DFT results

| Formula | Symmetry | Method | Result |
|---|---|---|---|
| NaAlGeTe4 | I-4 | r2SCAN+rVV10 | ρ_calc 4.35 g cm⁻³; energy relative to competing phases 46 meV atom⁻¹; cohesive energy E_c 3.16 eV per atom |
| ThSb3N | P21/m | LDA | ρ_calc 8.17 g cm⁻³; energy relative to competing phases 39 meV atom⁻¹; DOS(E_F) 0.20 per eV per atom |
| TaCu₃Po₃Se | R3m | r²SCAN | ρ_calc 8.30 g cm⁻³; energy relative to competing phases 15 meV atom⁻¹; cohesive energy E_c 3.78 eV per atom |
| Ag12Cd5Sn5TcSiTe12Se12 | C2 | r2SCAN+rVV10 | ρ_calc 5.87 g cm⁻³; energy relative to competing phases 114 meV atom⁻¹; cohesive energy E_c 3.07 eV per atom; DOS(E_F) 0.01 per eV per atom |
| RbScTe₂O₈ | P2/c | r2SCAN+rVV10 | ρ_calc 5.19 g cm⁻³; energy relative to competing phases 80 meV atom⁻¹; cohesive energy E_c 4.52 eV per atom |
| SrCd₂As₂ | Pnma | r2SCAN+rVV10 | ρ_calc 5.99 g cm⁻³; energy relative to competing phases 108 meV atom⁻¹; cohesive energy E_c 2.82 eV per atom |
| AsS₃ | R32 | r2SCAN+rVV10 | ρ_calc 2.29 g cm⁻³; energy relative to competing phases 91 meV atom⁻¹; cohesive energy E_c 3.09 eV per atom |
| Zn₉O₈(OH)F | C2 | HSE06+D3 | ρ_calc 5.46 g cm⁻³; energy relative to competing phases 40 meV atom⁻¹ |